First-principles data

compound & space group & theory & magnetic moment [μB per atom] \\
\hline
Au5Sb2 & R-3m & rev-vdW-DF2 & 0.00 \\